Calculated properties

hexagonal MoTaC2 (space group #187), niobium replacing tantalum (Nb_Ta), 11.1% Nb-doped by r²SCAN → cell length a 2.974 Å, cell parameter along the c axis 5.691 Å, doped-site bond distance d_avg, averaged over the 6 nearest neighbours 2.275 Å, change in average atomic volume 0.071 %
orthorhombic titanium orthosilicate (space group #65) by MS2 → calculated energy band gap 1.46 eV
monoclinic Si2CO6 (space group #5), boron replacing carbon (B_C), 1 of 4 replaced by LDA → max. atomic spin moment ms 0.125 μ_B
γ-CuTi(100) surface, 4.7 Å thick film by PET-MAD-S 1.6 (machine-learned potential) → surface energy 2.33 J m-2